cubic Cr₃Si (Pm3̄n, No. 223) by r²SCAN => DOS within ~0.4 eV of E_F 0.658 states/eV per atom, highest zone-center phonon frequency of the computed cell 429.8 1/cm
orthorhombic NiAl (Pmmn, No. 59) by SCAN => DOS within ~0.4 eV of E_F 0.434 states/eV per atom